Simulation summary

BEEF-vdW predicts that Mo2In2C (P63/mmc) has a formation enthalpy of 0.01 eV/atom.